Co [P6$_{3}$/mmc, hexagonal] (uniaxial tension along [2-1-10] superimposed on a constant hydrostatic tensile stress of 2 GPa, other stress components relaxed, stress and strain relative to the hydrostatic state) was studied in GGA-PBEsol, where its stiffness of the softest long-wavelength acoustic wave (at 7.5% tensile strain) equals 19.4 GPa. Within ωB97M-V//ωB97X-D3(BJ), the gas-phase dissociation Mn(MeCp)(CO)3⁺ → Mn(MeCp)(CO)2 + CO⁺ (remark: not checked against measurements; the double hybrid and the other functionals disagree; a ground state's spin is unsure) is found to have a dissociation energy at 0 K of 8.80 eV. the reaction Al(CH3)3* → Al(CH3)2* + CH3* on Mo(110) precovered with 7.1 F per nm² (1.12 nm² cell) was studied in r²SCAN+rVV10//rev-vdW-DF2 (remark: the same calculation in rev-vdW-DF2 missed its lab check on clean surfaces' barriers; the layer rearranges into a higher form than its reference, and a lower one may exist; no saddle, as the path falls straight to the products), where its energy of the proposed path's top above the adsorbed reactant equals 0.01 eV and its energy of the proposed path's top relative to the gas-phase reactant equals -2.01 eV. A C atom (in C3H9Si; bonded to 3 H and Si; one of 3 alike) of reacted SiMe3Cl (split into C3H9Si (on O) and Cl (on Ti)) on clean (101)-oriented anatase-type TiO$_{2}$ surface (areal coverage of 0.86 per square nanometer) was studied in r²SCAN+rVV10 (remark: other products may be lower), where its shortest bond length C-H equals 1.09 Å, its longest bond length C-H equals 1.10 Å, its bond length C-Si equals 1.86 Å and its height above the adsorbate-free surface's top heavy atom equals 2.0 Å. The reaction O-[C3H9Si]* + HfCp2Me2 → O-Hf(C5H5)2Me* + [C3H9Si]Me (HfCp2Me2 = bis(cyclopentadienyl)dimethylhafnium) at a full inhibitor layer of (dimethylamino)trimethylsilane (bound by SiMe3(NMe2) + H* → SiC3H9* + C2H7N; 2.8 per nm²), less one molecule per cell, on a-SiO$_{2}$ with a surface OH coverage of 4.1 per nm² (supercell area of 1.45 nm²) was studied in r²SCAN+rVV10 (remark: an unconfirmed saddle; one patch of a glass that a learned potential made; the slab has a lower form), where its reacting Si-C distance at the transition state equals 2.18 Å, its reacting Hf-O distance at the transition state equals 4.74 Å, its reacting Si-O distance at the transition state equals 1.90 Å and its reacting Hf-C distance at the transition state equals 2.37 Å. Within r²SCAN-D4/SMD//B3LYP-D4, the aqueous cleavage of the Si-Si bond of Si(OH)-Si at a corner of a ten-atom cage cut from silicon and capped with H, as on a (111) face (a cluster model of silicon) by F⁻ (with 3 extra explicit water molecules and 1 M etchant, via an associative route) (remark: this method missed its lab check; the change with temperature is unreliable) is found to have a log10 of the Eyring rate per bond in s⁻¹ (80 °C, 1 mol/L of etchant) of 2.6. An In atom (neighbours O at 2.12, 2.13, 2.13, 2.16, 2.28 and 2.35 Å; nearest metal Zn at 2.95 Å; 5.66 Å from the defect) at an O vacancy holding one H (charge 0; as H on metal; the missing O was bonded to 1 Ga and 2 Zn; nearest metals Ga at 1.7 Å, Zn at 2.1 Å, In at 2.6 Å, Zn at 3.0 Å and Zn at 3.4 Å) in amorphous-phase InGaZnO$_{4}$ was studied in LAK on r²SCAN geometries (remark: a learned potential made the glass; this form is never the stable one in HSE06), where its net s spin on the atom (in its PAW sphere) equals 0.001 electrons, its net p spin on the atom (in its PAW sphere) equals 0.000 electrons and its net d spin on the atom (in its PAW sphere) equals 0.000 electrons. Within LAK on r²SCAN geometries, an O atom (neighbours In at 2.12 Å (which has 6 O), In at 2.15 Å (4 O), In at 2.16 Å (5 O), In at 2.27 Å (6 O); 2.86 Å from the defect) at an O vacancy (charge +1; the missing O was bonded to 2 In and 1 Zn; nearest metals In at 2.0 Å, Zn at 2.1 Å, In at 2.2 Å, Ga at 3.5 Å and In at 3.5 Å) in amorphous In-Ga-Zn oxide (In:Ga:Zn = 4:2:3) (remark: not checked against measurements; a learned potential made the glass; it may ionize in a larger cell; this form is never the stable one in HSE06) is found to have an isotropic ¹⁷O hyperfine coupling of -57.8 MHz, a principal ¹⁷O hyperfine value (smallest in size) of -51.2 MHz, a principal ¹⁷O hyperfine value (middle in size) of -51.5 MHz and a principal ¹⁷O hyperfine value (largest in size) of -70.5 MHz. the elementary step *SiBrCl$_{2}$ → *SiBrCl + *Cl on the Si/Ti-terminated (131) facet of TiSi$_{2}$ (C54 structure, a < b < c) was studied in harmonic transition-state theory on rev-vdW-DF2 (remark: this method missed its lab check on barriers), where its log10 of the forward rate constant in s⁻¹ (200 °C) equals 10.7, its log10 of the forward rate constant in s⁻¹ (300 °C) equals 11.0, its log10 of the forward rate constant in s⁻¹ (400 °C) equals 11.3 and its log10 of the backward rate constant in s⁻¹ (300 °C, per site at unit coverages) equals 0.8. The N–N complex (N$_{i}$–N$_{i}$) in baddeleyite-type HfO$_{2}$ (charge +4, Ci symmetry, local vibrational mode: the highest of 5, shared by the defect's N and N) was studied in HSE06 at r²SCAN's lattice (remark: its lab check passed, but had no case like this), where its harmonic wavenumber equals 1082 cm-1. the reaction TiI4* + Al* → TiI3* + AlI* on Al-terminated γ-TiAl(110) was studied in harmonic transition-state theory on r²SCAN+rVV10//rev-vdW-DF2 (remark: the same calculation in rev-vdW-DF2 missed its lab check on barriers; the energy of spin polarization is rev-vdW-DF2's; DFT didn't follow the whole path; the slab's lower magnetic state isn't used), where its log10 of the backward rate constant in s⁻¹ (300 °C, per site at unit coverages) equals -9.9. an isolated pair of neutral Na and Pt atoms (lowest electronic state found, relative to the separate atoms) was studied in scalar-relativistic PBE0 (remark: not checked against measurements; lacks spin-orbit coupling, which matters here), where its interaction energy (1.5 Å apart) equals 9.554 eV, its interaction energy (1.6 Å apart) equals 5.767 eV, its interaction energy (1.8 Å apart) equals 1.681 eV, its interaction energy (2 Å apart) equals -0.420 eV and its interaction energy (2.2 Å apart) equals -1.598 eV.